{"compound": "m-HfO₂", "system": "(Al_Hf + Nb_Hf) complex", "method": "HSE06 hybrid DFT", "complex binding energy (energy released on pairing) for EF at midgap [eV]": 0.43, "complex binding energy (energy released on pairing) for EF at the CBM [eV]": -0.11, "complex binding energy (energy released on pairing) for neutral defects [eV]": 3.34}